crystal & space group & case & method & remark & net spin on the atom (in its Voronoi cell) [electrons] \\
\hline
diamond cubic Si & Fd-3m & In on Si's site, charge 0, spin 1/2, about Cs symmetry, nucleus: In with 4 Si at 2.52 to 2.60 Å, part of the defect, 2.6 Å from the atom with the most spin & DD-PBE0 on HSE06 geometries & the cell is far too small for this state & 0.056 \\